DFT-PBEsol gives LiBiSe2 (R3m, no. 160) a calculated bandgap energy of 1.07 eV.

DFT-PBE gives LiBaP (P-6m2) a calculated bandgap energy of 0.74 eV.

DFT-PBE gives SiGe (P3m1) (+1.5% biaxial strain in the (0001) plane, other dimensions held) a calculated bandgap energy of 0.54 eV. In experiments on Si0.5Ge0.5 (alloy, amorphous), the optical gap is 1.43 eV (film, hydrogenated a-Si,Ge:H, about 50 at.% Ge, magnetron sputtered, Tauc plot).

DFT-PBEsol gives Li5TaS5 (C2/m) a calculated bandgap energy of 0.78 eV.

B3PW91 predicts that SnPbSi6 (P-42m, no. 111) (on the lattice of SnGeSi6) (remark: doubtful: the run may have ended in a false, metastable or unconverged electronic or spin state) has a calculated bandgap energy of 0.00 eV.

DFT-PBE gives PdPb2 (I4/mcm, no. 140) (at 1.5 GPa) a calculated bandgap energy of 0.00 eV. Experiment gives PdPb2 (C16, I4/mcm) at ambient pressure a band gap of 0 eV (a metal, no gap).

GW (G0W0 from PBE) predicts that AlTaO4 (I-4m2) (-2% biaxial strain in the (001) plane) has a calculated bandgap energy of 4.02 eV.

DFT-HSE06 predicts that pyrargyrite Ag3SbS3 (at 2 GPa) has a calculated bandgap energy of 1.41 eV. When Ag3SbS3 (pyrargyrite, R3c) at ambient pressure is measured, the band gap is 1.8 eV.

HSE06@PBE predicts that Rb6GaAlO6 (Cm, no. 8) (-3.6% biaxial strain in the (001) plane, other dimensions held) has a calculated bandgap energy of 4.35 eV.

DFT-r2SCAN predicts that PbZrO3 (Amm2, no. 38) (-1.6% biaxial strain in the (010) plane) has a calculated bandgap energy of 3.08 eV.

DFT-PBE predicts that Ba2ZrHfO6 (P4/mmm) (at 10 GPa) has a calculated bandgap energy of 3.37 eV.

DFT-HSE06 predicts that PbCaTi2O6 (P4/mmm, no. 123) has a calculated bandgap energy of 2.71 eV.

TPSS gives ordered Ta0.5Nb0.5P (P3m1, no. 156) a calculated bandgap energy of 0.00 eV.

DFT (LDA) gives VSnSe4 (P-3m1, no. 164) (+1.5% uniaxial strain along [11-20]) a calculated bandgap energy of 0.00 eV.

DFT-HSE06 gives a sheet of ordered GeS0.5Se0.5 (+1% biaxial strain in its plane) a calculated bandgap energy of 1.60 eV.

HSE06@PBE predicts that BN (P63/mmc, no. 194) (started as NiAs type) has a calculated bandgap energy of 2.64 eV. Experimentally, BN (phase not stated) has a band gap of 6.0 eV (indirect).